Calculated properties

We ran DD-r²SCAN on Pd_{Si} in alpha-quartz SiO₂ (lowest-energy configuration for each charge state) (remark: the supercell may bias an open shell's anisotropy; not checked against measurements) and found that its slope of the formation energy with tensile biaxial strain in the (001) plane (charge -1, Fermi level at the valence band top) is -80 meV/%, its slope of the formation energy with tensile strain under uniaxial stress along [100] (charge -1, Fermi level at the valence band top, minimum over orientations) is -45 meV/% and its slope of the formation energy with tensile strain under uniaxial stress along [100] (charge -1, Fermi level at the valence band top, maximum over orientations) is -12 meV/%.
We ran r²SCAN on the V_O-2H complex in a-InGaZnO₄ (remark: a learned potential made the glass; not checked against measurements) and found that its standard deviation over sites of the reaction energy per H of filling the vacancy from H2 gas (charge 0 when empty and 0 when filled, Fermi level at the conduction band minimum) is 0.16 eV and its standard deviation over sites of the reaction energy per H of filling the vacancy from H2 gas (charge +2 when empty and 0 when filled, Fermi level at the conduction band minimum) is 0.24 eV.
When As_{O} in monoclinic HfO₂ (O_3c site, off-site As, defect charge -1, scattering by carriers omitted, directional average) is calculated with HSE06 (partly with r²SCAN force constants) + T-matrix and Boltzmann transport (remark: the same calculation in r2SCAN missed its lab check on dopants that give free carriers; the defect's scattering is probably a little low; the host's anharmonic force constants fit less well than usual), the threshold defect concentration (lowering the lattice thermal conductivity at 300 K by 10%) is 2.2e+19 cm⁻³ and the threshold defect concentration (lowering the lattice thermal conductivity at 300 K by 50%) is 3.7e+20 cm⁻³.
When the reaction CH3C(C)CHC(CH2)CH3* + O* → CH3C(C)CHC(CH)CH3* + OH* on Ru(0001) is calculated with RPBE//rev-vdW-DF2 (remark: not checked against measurements), the reaction energy (each species adsorbed separately) is 0.19 eV.
When the band of the antisymmetric B-Cl stretch of Cl bonded to B (one mode per cell) at the reacting site after the step BCl3(g) → BCl2* + Cl* (at the two atoms of one dimer (bare Si and bare Si)) on otherwise H-terminated Si(001)-2×1 (in-plane cell area of 2.4 nm²) is calculated with rev-vdW-DF2 (remark: not checked against measurements; the product may have lower forms), the infrared intensity (per cell, field normal to the surface) is 23 km/mol.
When MoO₂I₂* + Si(CH₃)₃* → MoO₂I* + SiI(CH₃)₃* on Mo(110) is calculated with RPBE//rev-vdW-DF2 (remark: this method puts whole depositions too far uphill; a bond is so stretched that an adsorbate may be little more than its pieces), the reaction energy (each species adsorbed separately) is 0.91 eV.
We ran rev-vdW-DF2//r²SCAN+rVV10 on the reaction Hf(NMe2)4 → Hf(NMe2)3* + NMe2* (Hf(NMe2)4 = tetrakis(dimethylamido)hafnium) at a full inhibitor layer of p-toluidine (bound by toluidine → C7H8N* + ½ H2; 2.0 per nm²) on bare W(110) (1.48 nm² cell) (remark: not checked against measurements; an unconfirmed saddle; the inhibitors move aside, over an unknown barrier) and found that its transition-state energy (relative to the separated reactants) is 1.46 eV, its activation barrier (from the adsorbed state) is 2.29 eV and its shift of the transition-state energy by the inhibitor (inhibited less uninhibited surface, each at its best site) is 4.47 eV.